DFT results

Formula; Symmetry; Method; Remark; ω_max(Γ) [cm^-1]
YInS2; R-3m; DFT-LDA; without LO-TO splitting; 265
Hf2WS5Te; P3m1; rVV10; without LO-TO splitting; 389